First-principles data

When AgS2 in Fmmm is calculated with DFT-LDA, the electronic DOS in a window of about ±0.4 eV centered on the Fermi energy is 0.168 states/eV per atom.

When PdCuAgAu5 in C2/c is calculated with DFT (PBEsol) (remark: doubtful: it relaxed to a cell whose proportions differ from the given one's by over 8%), the electronic DOS in a window of about ±0.4 eV centered on the Fermi energy is 0.342 states/eV per atom and the E_mix (ref. PdCuAu6 and PdCuAg6, both I4/mmm) is -12.38 meV per atom.

When the neutral point defect Y_Al in Y2Ga3Al3 in R-3m (32-atom cell) is calculated with HISS, the electronic DOS in a window of about ±0.4 eV centered on the Fermi energy is 0.297 states/eV per atom.

When Ge substituting for Al in NbRu2Al in Fm-3m (1 in 8) is calculated with HSE12s, the electronic DOS in a window of about ±0.4 eV centered on the Fermi energy is 0.167 states/eV per atom.

When A15 V3Pt in Pm-3n is calculated with vdW-DF2, the electronic DOS in a window of about ±0.4 eV centered on the Fermi energy is 1.397 states/eV per atom.

When Ti2SbTe2 in R-3m is calculated with rVV10, the electronic DOS in a window of about ±0.4 eV centered on the Fermi energy is 0.880 states/eV per atom.

When Ir3Rh2 in I4/mmm is calculated with WC, the electronic DOS in a window of about ±0.4 eV centered on the Fermi energy is 1.122 states/eV per atom.

We ran hybrid DFT (HSE06) on a neutral O interstitial in SrPt3 in R-3m (36-atom cell) and found that its electronic DOS in a window of about ±0.4 eV centered on the Fermi energy is 0.410 states/eV per atom.

We ran HISS on the neutral point defect V_C (site 1 of 2) in Zr4GaC3 in P63/mmc (48-atom cell) and found that its electronic DOS in a window of about ±0.4 eV centered on the Fermi energy is 0.206 states/eV per atom.

When the neutral point defect V_Zr (site 1 of 2) in Zr4AsN2S in P-6m2 (32-atom cell) is calculated with DFT (PBEsol), the electronic DOS in a window of about ±0.4 eV centered on the Fermi energy is 0.278 states/eV per atom.

When Ag3BiSe4 in Pmn21 is calculated with DFT (PBEsol), the electronic DOS in a window of about ±0.4 eV centered on the Fermi energy is 0.622 states/eV per atom.

When the point defect Pd_Pt (site 2 of 2) in alpha-NbPt3 (1 in 24) is calculated with TM, the electronic DOS in a window of about ±0.4 eV centered on the Fermi energy is 0.596 states/eV per atom.